First-principles data

GGA-PBEsol run on sodium bismuth disulfide (Pm) finished: ΔE relative to the R3m ordered structure (40% unlike pairs) = 45.64 meV per atom